{"formula": "CsBa2Ta3O10", "sg": "P4/mmm", "xc": "r²SCAN", "remark": "or more", "electron mass in the heaviest direction [mₑ]": 50, "hole mass in the heaviest direction [mₑ]": 50}
{"formula": "CaSb2S4", "sg": "R-3m", "xc": "r2SCAN+rVV10", "remark": "or more", "electron mass in the heaviest direction [mₑ]": 50}
{"formula": "FeOCl-type zirconium nitride iodide", "xc": "r2SCAN+rVV10", "remark": "or more", "electron mass in the heaviest direction [mₑ]": 50}
{"formula": "ordered Ta0.5Nb0.5O2Br", "sg": "Pm", "xc": "a calculation of effective masses (r2SCAN on HSE06+D3's structure, without spin-orbit coupling)", "remark": "or more", "electron mass in the heaviest direction [mₑ]": 50}
{"formula": "BeCN2", "sg": "Cm", "xc": "a calculation of effective masses (r2SCAN on HSE06's structure, without spin-orbit coupling)", "remark": "or more", "electron mass in the heaviest direction [mₑ]": 50, "hole mass in the heaviest direction [mₑ]": 50}
{"formula": "zirconium(II) iodide (ZrI2)", "sg": "Pmn21", "xc": "r²SCAN", "remark": "or more", "electron mass in the heaviest direction [mₑ]": 50}
{"formula": "TaZrCuS5", "sg": "P21/m", "xc": "r2SCAN+rVV10", "remark": "or more", "electron mass in the heaviest direction [mₑ]": 50, "hole mass in the heaviest direction [mₑ]": 50}
{"formula": "vanadia (V2O5)", "sg": "Cmcm", "xc": "r2SCAN+rVV10", "remark": "or more", "electron mass in the heaviest direction [mₑ]": 50, "hole mass in the heaviest direction [mₑ]": 50}